* a 5-layer stack of BN in Ab Bc Cb Bc Cb stacking, sites lettered from the bottom, anions in capitals: optB86b-vdW (remark: not checked against measurements) mean electrostatic potential at the atomic positions in layer 2 referenced to that in layer 1 (bottom layer counted first) 161.1 mV, mean electrostatic potential at the atomic positions in layer 3 referenced to that in layer 2 (bottom layer counted first) 6.0 mV, mean electrostatic potential at the atomic positions in layer 4 referenced to that in layer 3 (bottom layer counted first) -1.0 mV, mean electrostatic potential at the atomic positions in layer 5 referenced to that in layer 4 (bottom layer counted first) -23.9 mV
* 6-layer WSe2 with AbA BcB AbA BcB AbA BcB stacking, stacking order: bottom → top, anions: uppercase: rev-vdW-DF2 (remark: not checked against measurements) mean electrostatic potential at the atomic positions in layer 2 referenced to that in layer 1 (bottom layer counted first) -40.9 mV, mean electrostatic potential at the atomic positions in layer 3 referenced to that in layer 2 (bottom layer counted first) 50.5 mV, mean electrostatic potential at the atomic positions in layer 4 referenced to that in layer 3 (bottom layer counted first) -50.3 mV, mean electrostatic potential at the atomic positions in layer 5 referenced to that in layer 4 (bottom layer counted first) 50.3 mV, mean electrostatic potential at the atomic positions in layer 6 referenced to that in layer 5 (bottom layer counted first) -61.0 mV